DFT results

compound & symmetry & case & theory & remark & spin-spin contribution to the zero-field splitting D [MHz] & spin-spin ZFS parameter abs(E$_{SS}$) [MHz] \\
\hline
diamond cubic silicon & - & Te–vacancy pair (Te$_\text{Si}$–V$_\text{Si}$), charge state 0, S = 1, approximately C_3v symmetry & HSE06 & such values missed their lab check; the ground state is unsure; not corrected for spin contamination & 645 & 0.00 \\
cubic diamond (carbon) & - & Na on a lattice site (Na$_\text{C}$), net charge 0, spin state S = 3/2, defect symmetry ~Td & DD-PBE0 on HSE06 geometries & such values missed their lab check; not corrected for spin contamination; values under 150 MHz may be the supercell's & 0.00 & 0.00 \\
α-gallium(III) nitride & - & N antisite on the Ga site (N$_\text{Ga}$), -2 charge state, S = 1, near-C1 symmetry & DD-PBE0 on HSE06 geometries & such values missed their lab check; the state is in doubt; the ground state is unsure; not corrected for spin contamination & 21253 & 655 \\
alpha-Al2O3 & R-3c & C on O's site next to F on O's site, charge +1, spin 1, about C1 symmetry & r2SCAN on HSE06 geometries & such values missed their lab check; the ground state is unsure; not corrected for spin contamination & 21641 & 150 \\
hexagonal germania & - & pair made of Al on the Ge site and N on the O site (Al$_\text{Ge}$–N$_\text{O}$), 0 charge state, S = 1, near-C1 symmetry & HSE06 & such values missed their lab check; not corrected for spin contamination; values under 150 MHz may be the supercell's & 51463 & 120 \\